Calculated properties

With HSE06, we obtain for Zr2Co2Ag in Immm ((001) plane strained biaxially by +0.75%) (remark: doubtful: it relaxed to a cell whose proportions differ from the given one's by over 8%) a density of states within about 0.2 eV of the Fermi level of 0.546 states/eV per atom, a spin polarisation near the Fermi level of -11.10 %, a largest spin moment on one atom of 1.718 μB, an energy relative to the unstrained cell of 0.915 meV/atom and a mean in-plane stress, positive in tension of 1.060 GPa.
With HLE17, we obtain for In4NSb3 in Amm2 a density of states within about 0.2 eV of the Fermi level of 0.305 states/eV per atom.
With WC, we obtain for Sc2S in P-3m1 (ε_[1-100] = +3.6%, uniaxial) a density of states within about 0.2 eV of the Fermi level of 1.067 states/eV per atom, a mean Fermi velocity of 2.162 10⁵ m/s, an energy relative to the unstrained cell of 8.790 meV/atom and a uniaxial stress, positive in tension of 3.785 GPa.
With rSCAN, we obtain for Sr2Sc in I4/mmm (remark: doubtful) a density of states within about 0.2 eV of the Fermi level of 1.594 states/eV per atom.
Calculations on ZnNi2Sb in Fm-3m (lattice fixed to that of MgNi2Sb) with r²SCAN yield a density of states within about 0.2 eV of the Fermi level of 0.357 states/eV per atom, a mean Fermi velocity of 6.916 10⁵ m/s and a largest spin moment on one atom of 0.000 μB.
Calculations on CaCd5 in P6/mmm with MS-B86bl yield a density of states within about 0.2 eV of the Fermi level of 0.367 states/eV per atom.
With HSE06, we obtain for SrMgAgSn2 in I-4m2 a density of states within about 0.2 eV of the Fermi level of 0.196 states/eV per atom, a shear modulus (Hill average) of 26.76 GPa, a Young's modulus (Hill average) of 67.59 GPa, an elastic constant C11 of 78.84 GPa, an elastic constant C12 of 26.78 GPa and an elastic constant C13 of 29.98 GPa.
With HSE06, we obtain for NbSi4C2Ge3 in Imm2 a density of states within about 0.2 eV of the Fermi level of 0.338 states/eV per atom.
Calculations on CdI2-type TiTe2 ([1-100], [0001] shear strain component = +4.5%) with GW (G0W0 from PBEsol) yield a density of states within about 0.2 eV of the Fermi level of 0.347 states/eV per atom and a mean Fermi velocity of 4.165 10⁵ m/s.
Calculations on D019 MoIr3 ((0001) plane strained biaxially by +0.75%) with LDA yield a density of states within about 0.2 eV of the Fermi level of 0.566 states/eV per atom.
With HSEsol, we obtain for ordered AgAl0.5In0.5 in R3m a density of states within about 0.2 eV of the Fermi level of 0.279 states/eV per atom and a mean Fermi velocity of 13.07 10⁵ m/s.
With rev-vdW-DF2, we obtain for Y4RuCu3 in P4/mmm a density of states within about 0.2 eV of the Fermi level of 0.670 states/eV per atom.